crystal & space group & case & method & remark & result \\
\hline
tantalum niobium carbide (TaNb$_2$C$_3$) & P-3m1, no. 164 & substitutional Ti on the Nb site ($\mathrm{Ti_{Nb}}$), substitution level 1/8 & PBE & - & density of states within about 0.4 eV of the Fermi level 0.351 states/eV per atom \\
full-Heusler VFe$_2$Al & - & neutral Fe antisite on the Al site ($\mathrm{Fe_{Al}}$), supercell of 32 atoms & PBEsol & - & density of states within about 0.4 eV of the Fermi level 0.410 states/eV per atom; spin polarisation near the Fermi level 7.26 %; net spin moment of the cell 4.547 μB; largest spin moment on one atom 2.725 μB \\
Ru-Rh-Co-Al compound Ru$_2$RhCoAl$_4$ & P4/mmm, no. 123 & substitutional Mo on the Ru site ($\mathrm{Mo_{Ru}}$), 25% Mo doping & LAK & - & density of states within about 0.4 eV of the Fermi level 0.324 states/eV per atom; spin polarisation near the Fermi level -23.61 %; net spin moment of the cell 3.315 μB; largest spin moment on one atom 1.799 μB \\
ordered WGe$_{0.75}$Si$_{1.25}$ & Amm2, no. 38 & - & r²SCAN+rVV10 & - & density of states within about 0.4 eV of the Fermi level 0.144 states/eV per atom \\
Ge$_3$C & P2/m, no. 10 & neutral vacant C site ($\mathrm{Va_{C}}$), supercell of 32 atoms & r2SCAN & - & density of states within about 0.4 eV of the Fermi level 0.187 states/eV per atom \\
Ru-Ni-Al compound RuNiAl$_3$ & I4mm, no. 107 & - & PBEsol & - & density of states within about 0.4 eV of the Fermi level 0.282 states/eV per atom \\
KNb$_4$O$_5$F & P4/mmm, no. 123 & - & LAK & - & density of states within about 0.4 eV of the Fermi level 0.180 states/eV per atom \\
CsCl-type FeRh & - & substitutional Mn on the Fe site ($\mathrm{Mn_{Fe}}$), 25% Mn doping & revTPSS & - & density of states within about 0.4 eV of the Fermi level 0.739 states/eV per atom; spin polarisation near the Fermi level -34.92 %; net spin moment of the cell 17.86 μB; largest spin moment on one atom 3.797 μB \\
ordered Ti$_{1.5}$Zr$_{1.5}$N$_2$ & Cm, no. 8 & - & PBE & - & density of states within about 0.4 eV of the Fermi level 0.614 states/eV per atom \\
Zr3CN & R3c & - & PBEsol & - & density of states within about 0.4 eV of the Fermi level 0.620 states/eV per atom \\
fluorite-type ScH2 & Fm-3m & O substituting for H, 3.12% O & r2SCAN & - & density of states within about 0.4 eV of the Fermi level 0.228 states/eV per atom \\
Cu-Al compound CuAl & P-6m2, no. 187 & - & AM05 & - & density of states within about 0.4 eV of the Fermi level 0.254 states/eV per atom \\
BaCaGa8 & Cmmm & - & PBEsol & - & density of states within about 0.4 eV of the Fermi level 0.288 states/eV per atom \\
Ge$_2$BiGaTe$_5$ & P3m1, no. 156 & substitutional Br on the Te site ($\mathrm{Br_{Te}}$) (site 4 of 5), 5% Br doping & LDA & - & density of states within about 0.4 eV of the Fermi level 0.354 states/eV per atom \\
titanium niobium aluminum carbide (Ti$_3$Nb$_3$Al$_2$C$_4$) & P3m1, no. 156 & - & r2SCAN & - & density of states within about 0.4 eV of the Fermi level 0.341 states/eV per atom \\
platinum cobalt silicide (PtCo$_2$Si$_6$) & Immm, no. 71 & - & PBE & - & density of states within about 0.4 eV of the Fermi level 0.273 states/eV per atom \\
ordered Hf$_{0.5}$Ti$_{0.5}$Si & P2$_1$/m, no. 11 & substitutional Al on the Si site ($\mathrm{Al_{Si}}$) (next to 4 Hf, 2 Si and 3 Ti), 25% Al doping & LDA & - & density of states within about 0.4 eV of the Fermi level 0.456 states/eV per atom \\
vanadium niobium carbide (VNbC$_2$) & P-6m2, no. 187 & neutral vacant Nb site ($\mathrm{Va_{Nb}}$), supercell of 36 atoms & r2SCAN & - & density of states within about 0.4 eV of the Fermi level 0.627 states/eV per atom \\
ordered NiSn$_{0.125}$Ge$_{0.125}$Si$_{0.75}$ & Amm2, no. 38 & - & LDA & - & density of states within about 0.4 eV of the Fermi level 0.321 states/eV per atom \\
Si$_7$CGe$_6$ & Cm, no. 8 & - & LDA & - & density of states within about 0.4 eV of the Fermi level 0.078 states/eV per atom \\
tantalum fluoride (Ta$_2$F) & Fmmm, no. 69 & substitutional C on the F site ($\mathrm{C_{F}}$), substitution level 1/12 & r2SCAN & - & density of states within about 0.4 eV of the Fermi level 0.638 states/eV per atom \\
Hf3Zr2N5 & R-3m & - & AM05 & - & density of states within about 0.4 eV of the Fermi level 0.296 states/eV per atom \\
C15 YAl$_2$ & - & - & AM05 & doubtful & density of states within about 0.4 eV of the Fermi level 0.505 states/eV per atom \\
WSnTeSe$_3$ & C2/m, no. 12 & - & PBEsol & - & density of states within about 0.4 eV of the Fermi level 0.440 states/eV per atom \\
Hf-Nb-Ga compound Hf$_3$Nb$_2$Ga$_3$ & P6$_3$/mcm, no. 193 & neutral vacant Nb site ($\mathrm{Va_{Nb}}$), supercell of 32 atoms & LDA & - & density of states within about 0.4 eV of the Fermi level 0.676 states/eV per atom \\
molybdenum iron aluminum carbide (Mo$_3$Fe$_3$Al$_2$C$_2$) & P-4m2, no. 115 & neutral Mo antisite on the Fe site ($\mathrm{Mo_{Fe}}$) (10-fold site), supercell of 30 atoms & r2SCAN & - & density of states within about 0.4 eV of the Fermi level 0.666 states/eV per atom; spin polarisation near the Fermi level -25.72 %; net spin moment of the cell 18.09 μB; largest spin moment on one atom 2.312 μB \\
EuCuAs & P63/mmc & neutral As vacancy, 24-atom cell & LDA & doubtful & density of states within about 0.4 eV of the Fermi level 1.351 states/eV per atom; spin polarisation near the Fermi level 74.11 % \\
body-centered cubic Rb & - & K substitutional, 1/32 substitution & PBEsol & - & density of states within about 0.4 eV of the Fermi level 0.900 states/eV per atom \\
AuBe5-type ZrNi5 & F-43m & Hf substituting for Zr, 1 in 4 & PBE & doubtful & density of states within about 0.4 eV of the Fermi level 1.132 states/eV per atom; spin polarisation near the Fermi level -18.21 %; net spin moment of the cell 2.223 μB \\
Al-Cu compound Al$_2$Cu & P-3m1, no. 164 & - & TPSS & doubtful & density of states within about 0.4 eV of the Fermi level 0.256 states/eV per atom \\
Hf4TlSn2 & Cmmm & - & LDA & - & density of states within about 0.4 eV of the Fermi level 0.542 states/eV per atom \\
iron nickel boride (FeNiB$_2$) & P2$_1$/m, no. 11 & neutral vacant Fe site ($\mathrm{Va_{Fe}}$), supercell of 32 atoms & PBE & - & density of states within about 0.4 eV of the Fermi level 0.460 states/eV per atom \\